First-principles data

Task: estimate the DFT-r2SCAN result for an O atom (bonded to 1 In, 1 Ga and 1 Zn; to 1 In, 1 Ga and 2 Zn without the defect; 3.30 Å from the defect) at an O vacancy with one H 2.4 Å away (charge -1; as H on metal; the missing O was bonded to 1 In, 1 Ga and 2 Zn; the metals nearest to the vacant site are In at 1.7 Å, In at 1.9 Å, Ga at 2.5 Å, In at 2.5 Å and In at 3.4 Å) in a-InGaZnO (In:Ga:Zn = 3:2:1) (remark: such values missed their lab check; a learned potential made the glass; it may ionize in a larger cell; metals trap two of the electrons, and in HSE06 such forms are almost never as stable as charge +1).
Answer: quadrupole coupling C_Q of ¹⁷O -3.98 MHz and field-gradient asymmetry η 0.72

Task: estimate the DD-PBE0 result for O at an interstitial site in amorphous Ga-Zn oxide (Ga:Zn = 1:5 at. ratio) (per-site values, averaged) (remark: a learned potential made the glass; not checked against measurements; it may sooner change its charge at some sites; a lower hop is often missed).
Answer: lowest single-hop barrier (charge -2, the spare oxide ion moves on) 0.81 eV

Q: What does harmonic transition-state theory on RPBE//rev-vdW-DF2 give for the surface reaction NH3_ads → NH2_ads + H_ads on Ir(211) with 9.1 × 10¹⁴ cm⁻² of preadsorbed NH (1.09 nm² surface supercell) (remark: the layer rearranges into a higher form than its reference, and a lower one may exist)?
A: The log10 of the backward rate constant in s⁻¹ (300 °C, per site at unit coverages) is 6.3.

Q: What does harmonic transition-state theory on RPBE//rev-vdW-DF2 give for the reaction Si2Cl6* → SiCl2SiCl3* + Cl* on Co/Si-terminated CoSi(100) precovered with 13.7 Si per nm² (1.17 nm² cell) (remark: may be too fast, as any rise to the separated fragments isn't counted)?
A: The log10 of the reaction probability per collision from the gas (300 °C) is -16.8.

Task: estimate the DFT-r2SCAN result for an In atom (bonded to 6 O at 2.10 to 2.44 Å) in amorphous In2O3 (defect-free, quenched sample 5) (remark: such values missed their lab check, which had only other elements; a learned potential made the glass).
Answer: quadrupole coupling C_Q of ¹¹⁵In 153 MHz and field-gradient asymmetry η 0.79

Q: What does DFT-r2SCAN give for Ag interstitial in hydrogenated amorphous silicon carbonitride (a-SiCN:H, 39 at.% H) (charge state -1, ground-state site in each structural model, averaged over models) (remark: the glass is a bond-switching model)?
A: The Bader charge of Ag is 0.11 e and the net spin moment is 0.0 μB.

Task: estimate the DFT-HSE06 result for a nitrogen atom occupying an oxygen lattice site neighboring a nitrogen atom occupying an oxygen lattice site (N_O–N_O) in rutile stannic oxide (charge +1, spin 1/2, about C1 symmetry, nucleus: N with 1 N at 1.42 Å and 3 Sn at 2.14 to 2.23 Å, part of the defect, 1.42 Å from the atom with the most spin) (remark: this charge is never the stable one; the sign means little, as η is near 1).
Answer: quadrupole coupling eQVzz/h of ¹⁴N 4.02 MHz and field-gradient asymmetry η 0.97

Q: What does r2SCAN+rVV10 give for an F atom (bonded to 2 Zn of the surface) of reacted MoF6 (split into F5MoO (with O from the slab, on Zn) and F (on Zn)) on wurtzite ZnO(10-10) face after fluorination to 11.9 F atoms per nm² (adsorbed at an areal density of 0.75/nm²) (remark: the surface is metastable, as it has a lower form; other products may be lower)?
A: The shortest bond length F-Zn (to the surface) is 1.95 Å, the longest bond length F-Zn (to the surface) is 2.00 Å and the height above the adsorbate-free surface's top heavy atom is -2.1 Å.

Task: estimate the rev-vdW-DF2//r2SCAN+rVV10 result for the etch step (*P)2(*PF)GaF → the surface without it + GaF(g) (GaF leaving; once the site has reacted with 1 F2) on pristine GaP(110) surface (surface unit cell of 1.25 nm²) (remark: not checked against measurements; it's only for a move to another site).
Answer: reaction energy (to the adsorbed products, before desorption) 1.46 eV

Q: What does ωB97X-D3(BJ) give for CoCl2 + SiH2Cl2 → Co(SiHCl2)Cl + HCl (silylation, gas phase) (remark: a ground state's spin is unsure; an atom bridges the metal and another atom in the product)?
A: The Co-Si distance (new bond in the first product) is 2.33 Å, the Co-Si Mayer bond order (new bond in the first product) is 0.85 and the Hirshfeld charge on the Co in the first product is 0.34 e.

Q: What does r2SCAN on r2SCAN+rVV10 geometries give for a surface N atom (bonded to 2 H, and to W of the adsorbate; 3.4 Å above the adsorbate-free surface's top heavy atom) beside reacted WF6 (split into F5H2NW (with NH2 from the slab, on Hf and O) and F (on Hf)) on monoclinic HfO2(001) after amination, with bridge-bonded NH2 at 3.8 nm⁻² and bridge-bonded OH at 3.8 nm⁻² (adsorbed at an areal density of 0.95/nm²) (remark: the surface is metastable, as it has a lower form; other products may be lower)?
A: The Bader charge of N (ground state) is -1.19 e.

Task: estimate the r2SCAN+rVV10 on r2SCAN geometries result for lanthanum interstitial in amorphous Y2O3 (Fermi level at the middle of the band gap) (remark: not checked against measurements; a learned potential made the glass).
Answer: most stable charge state 3 e

Task: estimate the r2SCAN+rVV10 result for the etch step (*Ge)SiH2Cl + H2O(g) → *GeH + SiH2Cl(OH)(g) (H2O breaking the last Si-Ge back bond) on hydrogen-terminated germanium (111) with one Ge-H bond per top-layer atom (1.25 nm² supercell) (remark: this method missed its lab check on barriers).
Answer: activation barrier (from the adsorbed state) 1.13 eV, transition-state energy (relative to the separated reactants) 0.94 eV, reverse barrier (from the adsorbed products) 1.72 eV and overall barrier (largest rise from any state to a later one, desorption included) 1.13 eV

Task: estimate the DFT-r2SCAN result for ZnO in the P63mc structure containing 5.9×10²⁰ niobium impurities per cubic centimeter on 1.39% of the zinc lattice positions (neutral-dopant supercell, cell held at the pristine r2SCAN lattice, mirror-only site symmetry, spin-orbit coupling omitted) (remark: not checked against measurements; another form is close in energy, and other methods may prefer it).
Answer: dopant scattering potential for electrons (rms matrix element times cell volume, between states 0.40 Å⁻¹ apart and 0.54 eV from the band edge) 44 eV Å³

Q: What does r2SCAN + harmonic transition-state theory give for a germanium dangling bond back-bonded to three germanium atoms near the interface of GeO2 with Ge(001) (1.5 Å into the Ge from interface 2, total charge -1, reaction: Ge-H + H in a bond of the channel → bare Ge + H2) (remark: one path at one site in one model; the bonds that change differ from those named; may include a change elsewhere in the stack; an end point may not be fully relaxed; the products have a lower arrangement; only H's modes are counted; no tunnelling; not checked against measurements)?
A: The kinetic isotope effect on the reverse rate, hydrogen over deuterium (at 125 °C) is 3.9 and the kinetic isotope effect on the reverse rate, hydrogen over deuterium (at 400 °C) is 2.7.

Q: What does r2SCAN+rVV10 give for the reaction N-Si(NCO)3* + NH3 → N-Si(NCO)2(NH2)* + HNCO (co-reactant's ligand exchange; following N-H* + Si(NCO)4 → N-Si(NCO)3* + HNCO; the grafted Si is bonded to one NH of the surface) on β-phase Si3N4(0001) at coverages of 6.0 NH2 nm⁻² and 6.0 NH nm⁻² (1.50 nm² surface cell) (remark: not checked against measurements)?
A: The adsorption energy before reaction (negative if bound) is -0.41 eV and the reaction energy (from the separated reactants to the separated products, at the best site found) is 0.35 eV.